Computed values

a-InZnO (In:Zn = 1:3), O atom (bonded to 4 Zn at 1.97 to 2.00 Å), pristine structure from quench run 7
functional: HSE06 on r2SCAN geometries
remark: such values missed their lab check; a learned potential made the glass
quadrupole coupling C_Q of ¹⁷O: -2.13 MHz

amorphous In-Zn oxide (In:Zn = 1:5), O atom (bonded to 1 In and 4 Zn; to 4 Zn without the defect; 3.46 Å from the defect) at interstitial H (charge +1; as a hydroxyl; nearest metals Zn at 2.3 Å, Zn at 2.3 Å, Zn at 2.6 Å, Zn at 2.6 Å and Zn at 2.7 Å)
functional: HSE06 on r2SCAN geometries
remark: such values missed their lab check; a learned potential made the glass; the sign means little, as η is near 1
quadrupole coupling C_Q of ¹⁷O: 1.02 MHz

a-InZnO (In:Zn = 1:1), O atom (bonded to 2 In and 2 Zn at 1.97 to 2.36 Å), pristine structure from quench run 6
functional: r2SCAN meta-GGA
remark: such values missed their lab check; a learned potential made the glass
quadrupole coupling C_Q of ¹⁷O: 2.79 MHz
field-gradient asymmetry η: 0.19

a-GaZnO (Ga:Zn = 5:1), O atom (bonded to 3 Ga at 1.89 to 1.96 Å) (the lower in coupling of 2 such), pristine structure from quench run 4
functional: r2SCAN meta-GGA
remark: such values missed their lab check; a learned potential made the glass
quadrupole coupling C_Q of ¹⁷O: 4.07 MHz
field-gradient asymmetry η: 0.12